Calculated properties

MFM capacitor at V = 0 (film: Pca21 Hf0.5Zr0.5O2 (001), both electrodes: Mo (110)), 8 cation planes thick, ordered alloy, bcc Mo strained to fit the film, abrupt single-domain model, polarization counted from cubic fluorite, with 1/2 O removed and 1/2 F added for each outermost cation at its top interface, polarized away from the top interface / PBEsol on r2SCAN+rVV10 geometries (remark: the same calculation in HSE06 missed its lab check) / electron Schottky barrier height with polarization pointing away from the interface 1.31 eV / φBn at the interface where P points from the film into the electrode 1.20 eV / hole injection barrier at the electrode from which the polarization points away 2.73 eV / Φp (P pointing toward the interface) 2.84 eV